Task: estimate the DFT (PBE) result for the Brᵢ× defect in Br1 K1 O3 in R3m, No. 160 (pure-element reservoirs, 45-atom supercell).
Answer: formation enthalpy 1.62 eV